ordered Hf0.5Zr0.5O2 in Pc, monoclinic, -1% biaxial strain in the (001) plane; PET-OMAD-S+D3(BJ) (machine-learned potential); energy relative to the unstrained cell 3.287 meV/atom; mean in-plane stress, positive in tension -4.893 GPa
Ge1 O3 Pb1 in Cm, monoclinic, -2% uniaxial strain along [100]; PBE; energy relative to the unstrained cell 0.538 meV/atom; uniaxial stress, positive in tension -0.557 GPa
cubic perovskite BaZrO3, -0.8% uniaxial strain along [110]; r²SCAN; energy relative to the unstrained cell 0.855 meV/atom; uniaxial stress, positive in tension -1.977 GPa
cubic SrTiO3, -1% biaxial strain in the (110) plane; rigid-ion Morse (force field); energy relative to the unstrained cell 2.734 meV/atom; mean in-plane stress, positive in tension -3.682 GPa